First-principles data

HSE06 gives a (110) slab of orthorhombic SiS2 [Ibam, orthorhombic] (terminated by S over S and 2 Si, from the bulk band edges) a VBM depth below vacuum of 6.86 eV.
r²SCAN gives a V_Y⁰ center in YAsSe [Pnma, orthorhombic] (at the Y-rich extreme) an E_f (unrelaxed) of 7.70 eV and a total moment difference (final − initial) of 0.0 μ_B.
r²SCAN gives a random alloy of SrZr0.125Sn0.875O3 [Pnma] an average zirconium–oxygen nearest-neighbour (NN) separation of 2.08 Å and an average tin–oxygen nearest-neighbour (NN) separation of 2.06 Å.
r²SCAN with HSE06 band edges predicts that a Tl_Pb center in orthorhombic PbZrO3 (4h site at (0.19, 0.12, 0.5)) has a transition level ε(+/-) measured from the VBM of 0.99 eV and a transition level ε(+/-) measured down from the CBM of 2.86 eV.
r²SCAN with HSE06 band edges gives a V_O center in Sr4O(SeO3)Se2 [Pm, monoclinic] (Wyckoff site 1a, (x, y, z) = (0.88, 0, 0.59), atomic chemical potentials minimizing the defect formation energy) (remark: further charges may be stable) a formation energy at the VBM for charge state +2 of 0.34 eV, a formation energy at the VBM for charge state +1 of 0.24 eV, a formation energy at the VBM for charge state 0 of 0.71 eV, a formation energy at the VBM for charge state -1 of 2.83 eV, a formation energy at the VBM for charge state -2 of 4.76 eV and a formation energy at the VBM for charge state -3 of 7.05 eV.
r²SCAN gives Al2O3 [Pna21] a formation energy relative to the convex hull of 25 meV per atom, a cohesive energy of 6.42 eV/atom and a crystallographic density Dx of 3.77 g/cc. In experiments on Al2O3 (Pna21), the density is 3.72 g/cm³ (κ). In experiments on Al2O3 (phase not stated), the cohesive energy is 3076 kJ/mol (298.15 K, enthalpy of atomisation at 298 K).
r²SCAN predicts that a V_Pb⁰ center in pre-perovskite PbTiO3 [I4/m, tetragonal] (at the Pb-rich extreme) has a formation energy of 4.76 eV.
r²SCAN+rVV10 with HSE06 band edges predicts that a H_i center in ScSbSe3 [P2_1/m, monoclinic] (at the defect's most favorable μ limit) has a formation energy with the Fermi level at midgap of 1.66 eV.
r²SCAN gives a (110) slab of Pd2B [Pnnm, orthorhombic] (terminated by Pd over Pd and 2 B) an electron work function of 4.34 eV.
r²SCAN gives a random alloy of Ga0.733Mo0.267As [F-43m] an alloy mixing energy E_mix of 74.9 meV per atom, a regular-solution coefficient of the mixing energy of 0.766 eV per shared site, a net spin magnetic moment per atom of 0.33 μB/atom, a crystallographic density Dx of 5.45 g/cc and a V/V_Vegard − 1 of 0.8 %.
r²SCAN with HSE06 band edges gives a F_Se center in TlPt2Se3 [P-3m1, trigonal] a zero-phonon energy for electron capture at a centre of charge +1 of 0.70 eV, a dFC (electron capture, initial charge state +1) of 0.15 eV, an average phonon energy for electron capture in charge state +1 of 18 meV, a lower bound on the electron–phonon coupling strength (Huang–Rhys S) for electron capture at defect charge +1 of 8.2, a classical electron capture barrier for charge state +1 of 0.50 eV and a luminescence peak if a centre of charge +1 captures an electron radiatively of 0.55 eV.
r²SCAN+rVV10 with HSE06 band edges predicts that vanadium replacing Ga in Ba2GaGeN [P2_1/m, monoclinic] (at the defect's most favorable μ limit) (remark: further charges may be stable) has a formation energy with the Fermi level at midgap of 3.17 eV.